Computed values

compound & symmetry & system & theory & remark & result \\
\hline
splitting of surface-bound CH₃OH into surface-bound CH₃O and H on the rhodium (111) surface already carrying 1.9 ethylcyclopentadienyl ligands per square nanometer & - & in-plane cell area 1.57 nm² & harmonic transition-state theory on RPBE//rev-vdW-DF2 & any barrier to entering the layer is left out & log10 of the reaction probability per collision from the gas (300 °C, if the layer doesn't block it) -12.2 \\
Me-amd adsorbed on Ru(10-15) precovered with 11.8 O per nm² & - & 1.35 nm² cell, Me-amd: N,N'-dimethylacetamidinate & rev-vdW-DF2 & this method missed its lab check on clean surfaces; the search may have missed a lower arrangement of the layer & formation energy (against CH4(g), NH3(g) and H2(g)) 2.68 eV; change in adsorption energy from the clean surface (positive if weaker) 0.76 eV \\
amorphous In-Ga-Zn-O (In:Ga:Zn = 1:2:1) & - & O atom (bonded to 2 Ga and 1 Zn; 2.69 Å from the defect) at an O vacancy (charge +2; the missing O was bonded to 1 In and 2 Ga; nearest metals Ga at 2.0 Å, In at 2.4 Å, Ga at 3.0 Å, Ga at 3.1 Å and Ga at 3.2 Å) & r2SCAN meta-GGA & such values missed their lab check; a learned potential made the glass & quadrupole coupling C_Q of ¹⁷O -5.00 MHz; field-gradient asymmetry η 0.69 \\
V2N & P-31m & Cd migration by the vacancy mechanism, on V's site, paired with a vacancy of V & PBEsol on r2SCAN geometries & not checked against measurements & solute-vacancy binding energy (positive if they attract) 0.62 eV \\
amorphous In-Ga-Zn-O (In:Ga:Zn = 3:1:1) & - & O atom (bonded to 2 In and 2 Ga; 3.80 Å from the defect) at interstitial H (charge -1; as H on metal; nearest metals Zn at 1.7 Å, In at 1.8 Å, Zn at 2.8 Å, Ga at 3.1 Å and In at 3.2 Å) & r2SCAN meta-GGA & such values missed their lab check; a learned potential made the glass; usually not the lowest form at this charge & quadrupole coupling C_Q of ¹⁷O 4.51 MHz; field-gradient asymmetry η 0.44 \\
HCO adsorbed on Ir(111) precovered with 1.9 (EtCp) per nm² & - & 1.61 nm² cell & optB88-vdW//rev-vdW-DF2 & the same calculation in rev-vdW-DF2 missed its lab check on clean surfaces; the clean surface's cell may differ in width & change in adsorption energy from the clean surface (positive if weaker) 0.07 eV \\
α-cristobalite SiO₂(101) with 4.9 single Si-OH groups per nm² & - & reaction O-Fe(C5H5)* + O3 → O-Fe(C5H5O3)* (oxidant's insertion; following O-H* + FeCp2 → O-Fe(C5H5)* + CpH; the grafted Fe is bonded to one O and one OH of the surface), A = 1.63 nm² per surface cell & transition-state theory on rev-vdW-DF2//r2SCAN+rVV10 & not checked against measurements; a barrierless path may exist; one determinant describes ozone poorly & log10 of the rate constant of crossing the barrier in s⁻¹ (from an intermediate, 100 °C) 8.1; log10 of the rate constant of crossing the barrier in s⁻¹ (from an intermediate, 200 °C) 8.9; log10 of the rate constant of crossing the barrier in s⁻¹ (from an intermediate, 300 °C) 9.5; log10 of the rate constant of crossing the barrier in s⁻¹ (from an intermediate, 400 °C) 9.8 \\
amorphous In-Ga-Zn oxide (In:Ga:Zn = 2:1:3) & - & O atom (neighbours Zn at 1.93 Å (which has 4 O), Zn at 2.01 Å (3 O), Ga at 2.02 Å (4 O), Zn at 2.02 Å (4 O); 2.64 Å from the defect) at an O vacancy (charge 0; the missing O was bonded to 2 In, 1 Ga and 1 Zn; nearest metals In at 1.7 Å, Zn at 1.9 Å, Ga at 2.1 Å, In at 2.7 Å and Zn at 3.7 Å) & LAK ΔSCF on r2SCAN geometries & not checked against measurements; a learned potential made the glass & core-level O 1s binding-energy shift (relative to its element's mean in the defect-free film) -0.02 eV \\
amorphous SrTiO₃ network & - & reaction Ti-O + HCl → Ti-Cl + H-O of one molecule with one Ti-O bond, at one 1.8 Å bond of the attacked TiO5 unit, selected for low transition-state energy, the leaving O bound to 2 Ti and 1 Sr at 95° and 143° from the bond & PBE0-D3(BJ) on r2SCAN+rVV10 geometries & a learned potential made the glass & calculated gap of the cell at Γ (before the molecule comes) 5.50 eV \\
monoclinic hafnium oxide & - & C_{O}–La_{Hf} complex, charge -2, spin 1/2, on the O site with 4 Hf at a mean 2.20 Å, about C1 symmetry, nucleus: La with 6 O at 2.25 to 2.46 Å and 1 C at 2.37 Å, part of the defect, 2.37 Å from the atom with the most spin & DD-PBE0 on HSE06 geometries & the isotropic part lacks core polarization & isotropic ¹³⁹La hyperfine coupling a 324 MHz; axial ¹³⁹La hyperfine coupling b (A∥ = a + 2b) 72.0 MHz \\
a CuInP2S6-type monolayer of CuInP2Se6 & - & at -1% biaxial strain, in a form with the mobile ion in the middle plane, moved towards the phosphorus, on the polar form's lattice & r2SCAN meta-GGA & not checked against measurements & energy relative to the polar form 134.94 meV per 10-atom cell \\
thermal ALD of CuAl2 on Al/Cu-terminated θ-CuAl2(101) from Cu(hfac)2, then Al(N(CH3)2)3, then H2 & - & doses: 10 Pa for 2 s then 100 Pa for 10 s then 100 Pa for 10 s, with 5 s purges, hfac: hexafluoroacetylacetonate & a mean-field microkinetic model on r2SCAN+rVV10//rev-vdW-DF2 (worse than guessing on published processes) & this model missed its lab check; the precursor already loosens a ligand as it lands; the model has no sink for the precursor's carbon, so any that stays limits growth; saturation is unsure, as dense layers rebuild the surface; growth, off the film's composition, with solid C favoured; the co-reactant alone keeps depositing its own metal; not yet steady & net Al growth per cycle (400 °C) 0.097 atoms/nm²; net Cu growth per cycle (400 °C) 0.16 atoms/nm² \\
zirconium diboride (ZrB₂) & P6/mmm & Pt_{Zr} defect & r2SCAN meta-GGA & not checked against measurements; may not be converged with the cell's size & solution energy (against bulk Pt and bulk Zr) 5.56 eV \\
CHCCHCHCHC/RuAl(110) with mixed Al/Ru termination & - & - & rev-vdW-DF2 & this method missed its lab check & formation energy (against CH4(g) and H2(g)) 5.59 eV \\
α-alumina & - & Be_{Al} defect, charge +1, spin 1, about C1 symmetry, nucleus: Al with 6 O at 1.82 to 1.98 Å, 1.89 Å from the atom with the most spin & PBEsol on HSE06 geometries & the isotropic part lacks core polarization & isotropic ²⁷Al hyperfine coupling a -9.81 MHz; axial ²⁷Al hyperfine coupling b (A∥ = a + 2b) 0.47 MHz \\
interstitial H in amorphous In-W oxide (In:W = 5:1) & - & 165-atom sample no. 6, Fermi level at the conduction band minimum, against ½H2 & r2SCAN meta-GGA & a learned potential made the glass; not checked against measurements; includes a lasting rearrangement of the glass & formation energy at the most stable site (charge -1, as a hydroxyl beside two trapped electrons) -0.26 eV \\